Calculated properties

With ωB97X-D3(BJ), we obtain for the gas-phase TiI4 + Zn(C2H5)2 ligand-exchange product complex before dissociation into Ti(C2H5)I3 and Zn(C2H5)I (singlet) a r_Ti–I (bond cleaved in the reaction) of 2.79 Å, a Ti–I Mayer BO (bond cleaved in the reaction) of 0.72, a r_Zn–C (bond cleaved in the reaction) of 4.77 Å, a Zn–C Mayer BO (bond cleaved in the reaction) of 0.00, a Ti–C distance (bond formed in the reaction) of 2.04 Å and a titanium-carbon bond order from Mayer analysis for the bond that the reaction forms of 1.12.

With ωB97X-D3(BJ), we obtain for the gas-phase formation of Ti(OOH)I3 and HI from TiI4 and H2O2 by protonolysis an internuclear separation of the reacting Ti–I bond in the first reactant of 2.49 Å, a Ti–I Mayer bond order in the first reactant (reacting bond) of 1.33, a Hirshfeld charge q_Ti in reactant 1 of 0.17 e, a bond distance d(H–O) (reactant 2, reacting bond) of 0.97 Å and a BO_Mayer(H–O) of the reacting bond in reactant 2 of 0.98.

With ωB97X-D3(BJ), we obtain for the gas-phase ligand exchange TiI4 + TiCl4 → TiClI3 + TiCl3I an internuclear separation of the reacting Ti–I bond in the first reactant of 2.49 Å, a Ti–I Mayer bond order in the first reactant (reacting bond) of 1.33, a Hirshfeld charge q_Ti in reactant 1 of 0.17 e, a bond distance d(Ti–Cl) (reactant 2, reacting bond) of 2.16 Å, a BO_Mayer(Ti–Cl) of the reacting bond in reactant 2 of 1.20 and a Hirshfeld (stockholder) charge of titanium in the second reactant of 0.42 e.

With ωB97X-D3(BJ), we obtain for the exit-channel complex of the gas-phase TiI4 + CH3 → TiI3 + CH3I abstraction (doublet) a r_Ti–I (bond cleaved in the reaction) of 2.70 Å, a Ti–I Mayer BO (bond cleaved in the reaction) of 0.63, a C–I distance (bond formed in the reaction) of 2.12 Å and a carbon-iodine bond order from Mayer analysis for the bond that the reaction forms of 1.02.

With ωB97X-D3(BJ), we obtain for an intermediate of the gas-phase ligand exchange TiI4 + AlH3 → TiHI3 + AlH2I (singlet, with both the old and the new bonds) a r_Ti–I (bond cleaved in the reaction) of 2.96 Å, a Ti–I Mayer BO (bond cleaved in the reaction) of 0.47, a r_Al–H (bond cleaved in the reaction) of 1.67 Å, an Al–H Mayer BO (bond cleaved in the reaction) of 0.54, a Ti–H distance (bond formed in the reaction) of 1.87 Å and a titanium-hydrogen bond order from Mayer analysis for the bond that the reaction forms of 0.40.

Calculations on the ligand redistribution TiI4(g) + AlH3(g) → TiHI3(g) + AlH2I(g) with ωB97X-D3(BJ) yield an internuclear separation of the reacting Ti–I bond in the first reactant of 2.49 Å, a Ti–I Mayer bond order in the first reactant (reacting bond) of 1.33, a Hirshfeld charge q_Ti in reactant 1 of 0.17 e, a bond distance d(Al–H) (reactant 2, reacting bond) of 1.59 Å, a BO_Mayer(Al–H) of the reacting bond in reactant 2 of 0.95 and a Hirshfeld (stockholder) charge of aluminum in the second reactant of 0.49 e.

With ωB97X-D3(BJ), we obtain for the pre-reaction complex for the gas-phase abstraction reaction TiI4 + SiH3 → TiI3 + SiH3I (doublet) a r_Ti–I (bond cleaved in the reaction) of 2.49 Å, a Ti–I Mayer BO (bond cleaved in the reaction) of 1.30, a Si–I distance (bond formed in the reaction) of 3.63 Å and a silicon-iodine bond order from Mayer analysis for the bond that the reaction forms of 0.05.

With ωB97X-D3(BJ), we obtain for the gas-phase formation of Ti(CH3O)I3 and HI from TiI4 and CH3OH by protonolysis an internuclear separation of the reacting Ti–I bond in the first reactant of 2.49 Å, a Ti–I Mayer bond order in the first reactant (reacting bond) of 1.33, a Hirshfeld charge q_Ti in reactant 1 of 0.17 e, a bond distance d(H–O) (reactant 2, reacting bond) of 0.96 Å and a BO_Mayer(H–O) of the reacting bond in reactant 2 of 0.98.

With ωB97X-D3(BJ), we obtain for the reactant-side complex in the gas-phase protolytic ligand exchange TiI4 + (CH3)3CNH2 → Ti((CH3)3CNH)I3 + HI (singlet) a r_Ti–I (bond cleaved in the reaction) of 2.62 Å, a Ti–I Mayer BO (bond cleaved in the reaction) of 1.14, a r_H–N (bond cleaved in the reaction) of 1.02 Å, a H–N Mayer BO (bond cleaved in the reaction) of 0.93, a Ti–N distance (bond formed in the reaction) of 2.19 Å and a titanium-nitrogen bond order from Mayer analysis for the bond that the reaction forms of 0.56.